Computed values

a-SiO2 (4.1 OH/nm²), band of the O-H stretch of hydrogen-bonded OH bonded to Si (the highest in wavenumber of 3 such; one mode per cell) at the reacting site before the step O-H* + O-SiMe2(NMe2)* → (O)2SiMe2* + HNMe2 (earlier: SiMe2(NMe2)2 binds at O-H and loses NMe2 as HNMe2), supercell cross-section 1.5 nm² by DFT (PBEsol) (remark: such values missed their lab check in r2SCAN+rVV10; one small patch, and a learned potential made the glass) => ν̃_harm 3464 1/cm
δ-ZnCl2(100), top Zn atom (originally bonded to 4 Cl) carrying 1 py (py = pyridine), 1.82 nm² cell by r2SCAN+rVV10 => Bader charge of the Zn atom 1.23 e, sum of the Bader charges of the ligands 0.13 e, outward atomic displacement of Zn 0.58 angstrom, smallest bond length linking the zinc atom to the surface 2.36 angstrom, remaining back-bond count of the Zn atom to the surface 4
rhombohedral InGaZnO4 (R3m) with Ta substituting for 25% of the Zn (3.1×10²¹ dopants per cm³), crystal with separate Ga and Zn layers, neutral dopants in a periodic supercell, undoped r2SCAN lattice parameters, C_s site symmetry, without SOC by HSE06 on r2SCAN geometries (remark: not checked against measurements) => calculated bandgap of the undoped material 2.996 eV
β-N4Si3 (P63/m), point defect Rh_i, spin state with total moment 2 μB for defect charge +1 and 1 μB for defect charge 0 by hybrid DFT (HSE06) (remark: from an extrapolated curve; such barriers missed their lab check, and real ones can be far lower) => classical barrier to electron trapping by the defect in charge state +1, from configuration-coordinate curves 1.31 eV
gas-phase ion-pair dissociation e⁻ + TaCl3I → TaCl2I⁺ + Cl⁻ + e⁻ by B2GP-PLYP-D3(BJ)//ωB97X-D3(BJ) (remark: not checked against measurements) => thermodynamic threshold energy at 0 K 8.21 eV
gaseous CClBr⁻, doublet, anion of: bromochloromethylene by ωB97X-D3(BJ) => harmonic normal-mode frequency no. 1 of 3 counted from the lowest 201 1/cm, harmonic normal-mode frequency no. 2 of 3 counted from the lowest 445 1/cm, harmonic normal-mode frequency no. 3 of 3 counted from the lowest 564 1/cm
interstitial H in amorphous In-Ga-Zn oxide (In:Ga:Zn = 10:1:1), 177-atom sample no. 7 by HSE06 + transition-state theory with r2SCAN prefactors (remark: a learned potential made the glass; the activation energy is too high, to judge by measurements) => base-10 logarithm of the defect diffusivity in cm²/s at 100 °C in the +1 charge state -18.4, base-10 logarithm of the defect diffusivity in cm²/s at 200 °C in the +1 charge state -14.5, base-10 logarithm of the defect diffusivity in cm²/s at 300 °C in the +1 charge state -12.1, base-10 logarithm of the defect diffusivity in cm²/s at 400 °C in the +1 charge state -10.4
C2/m β-Ga2O3 with 4.17% Ce-for-Ga substitution (1.6×10²¹ dopants per cm³), periodic array of neutral dopants, site beside 6 O, at the undoped r2SCAN lattice, site symmetry m by DFT (r2SCAN) (remark: not checked against measurements) => mean stress-free linear lattice strain 0.958 %, lattice strain along a if the cell were freed 0.947 %, lattice strain along b if the cell were freed 1.310 %, lattice strain normal to a and b if the cell were freed 0.617 %, linear lattice strain per unit dopant concentration 6.04 Å3, calculated strain-only band gap change ΔE_g on doping -0.228 eV
Ru(0001) at full monolayer H* coverage on fcc sites, reaction aniline → C6H6N* + H* (by C-H scission), simulation cell cross-section 1.01 nm² by RPBE//r2SCAN+rVV10 (remark: r2SCAN+rVV10 missed its lab check on barriers) => E_TS − E_IS, with the adsorbed state as initial state (IS) 2.09 eV, saddle-point energy relative to the isolated reactants 2.48 eV
c-Si, point defect Nb_i, charge +1, spin 1, about C3v symmetry, nucleus: Si with 4 Si at 2.35 to 2.36 Å, 5.95 Å from the atom with the most spin, mean of 6 alike by DD-PBE0 on HSE06 geometries (remark: sensitive to the k-mesh) => Voronoi atomic spin population ρ 0.009 electrons
isolated neutral He–Re atom pair, lowest potential curve found, separated-atom asymptote set to zero by scalar-relativistic PBE0 (remark: not checked against measurements; lacks spin-orbit coupling, which matters here) => interatomic potential at 3.25 Å 0.034 eV
a-InGaZnO4 obtained at a quenching rate of 270 K ps⁻¹, O atom (bonded to 1 In and 2 Ga; 3.45 Å from the defect) at an O vacancy (charge +2; the missing O was bonded to 2 Ga and 1 Zn; nearest metals Ga at 2.1 Å, Ga at 2.7 Å, Zn at 2.7 Å, Ga at 3.4 Å and Zn at 3.9 Å) by DFT (r2SCAN) (remark: not checked against measurements; a learned potential made the glass; without the cell's charged background, about 0.2 eV higher per unit of positive charge; with the core hole its sign may differ) => O 1s binding energy shift without final-state effects, relative to the O average in the defect-free film -0.02 eV, O 1s binding energy shift without final-state effects, relative to the same atom in the absence of the defect -0.05 eV